Calculated properties

the gas-phase dissociation SbHMe2 → SbHMe + CH3 was studied in ωB97M-V//ωB97X-D3(BJ) (remark: not checked against measurements), where its bond strength (BDE, 0 K) equals 2.45 eV.
the gas-phase dissociation GeMe3Cl → GeMe2Cl + CH3 was studied in r2SCAN-D4//ωB97X-D3(BJ) (remark: not checked against measurements), where its bond strength (BDE, 0 K) equals 3.13 eV.
the gas-phase dissociation TaO2H → Ta(O)H + O was studied in B2GP-PLYP-D3(BJ)//ωB97X-D3(BJ) (remark: not checked against measurements; a ground state's spin is unsure), where its bond strength (BDE, 0 K) equals 7.40 eV.
Within PBE0-D3(BJ)//ωB97X-D3(BJ), the gas-phase dissociation acnac → CH3C(O)CHC(CH3)N + CH3 (parent molecule: the neutral radical of the 4-methylamino-3-penten-2-onato ligand) (remark: not checked against measurements) is found to have a bond strength (BDE, 0 K) of 3.02 eV.
the gas-phase dissociation BH3(PMe3) → BH3 + PMe3 was studied in PBE0-D3(BJ)//ωB97X-D3(BJ) (remark: not checked against measurements), where its bond strength (BDE, 0 K) equals 1.88 eV.
Within PBE0-D3(BJ)//ωB97X-D3(BJ), the gas-phase dissociation AsH2(NEtMe) → AsH(NEtMe) + H (remark: not checked against measurements) is found to have a bond strength (BDE, 0 K) of 2.71 eV.
Within B2GP-PLYP-D3(BJ)//ωB97X-D3(BJ), Al(SH)2 → Al(SH) + SH (gas phase) (remark: not checked against measurements) is found to have a bond strength (BDE, 0 K) of 2.29 eV.
Within PBE0-D3(BJ)//ωB97X-D3(BJ), the reaction B(PH3)(g) → B(g) + PH3(g) (remark: not checked against measurements; a ground state's spin is unsure) is found to have a bond strength (BDE, 0 K) of 0.70 eV.
the gas-phase dissociation ZrMeCl2 → ZrMeCl + Cl was studied in ωB97M-V//ωB97X-D3(BJ) (remark: not checked against measurements; a ground state's spin is unsure), where its bond strength (BDE, 0 K) equals 5.41 eV.
Within ωB97M-V//ωB97X-D3(BJ), the gas-phase dissociation SiH3(dmae) → SiH2(dmae) + H (dmae: 2-dimethylaminoethoxo) (remark: not checked against measurements) is found to have a bond strength (BDE, 0 K) of 3.87 eV.
the reaction ZrH4(g) → ZrH3(g) + H(g) was studied in B2GP-PLYP-D3(BJ)//ωB97X-D3(BJ) (remark: not checked against measurements), where its bond strength (BDE, 0 K) equals 3.00 eV.
the gas-phase dissociation SiCl3(StBu) → SiCl2(StBu) + Cl was studied in r2SCAN-D4//ωB97X-D3(BJ) (remark: not checked against measurements), where its bond strength (BDE, 0 K) equals 4.47 eV.